Computed values

r2SCAN run on cubic BAs (space group No. 216), Fe_B center, in its lowest form at each charge (remark: the spin is unsure; not checked against measurements) finished: diagonal component of the isotropic elastic dipole tensor, P11 = P22 = P33 (charge state 0, positive for lattice expansion) = 13.4 eV
DD-r2SCAN run on zinc-blende GaAs (space group F-43m), interstitial Ta, in its lowest form at each charge finished: isotropic elastic dipole in charge state +2 with the Fermi level at the VBM (positive for lattice expansion) = 8.1 eV
DD-r2SCAN run on zinc-blende GaP (space group F-43m), Te on P's site, in its lowest form at each charge (remark: not checked against measurements) finished: isotropic elastic dipole in charge state +1 with the Fermi level at the VBM (positive for lattice expansion) = 9.2 eV
r2SCAN run on zinc-blende ZnSe (space group F-43m), Ti on Zn's site, in its lowest form at each charge (remark: not checked against measurements) finished: diagonal component of the isotropic elastic dipole tensor, P11 = P22 = P33 (charge state 0, positive for lattice expansion) = 3.4 eV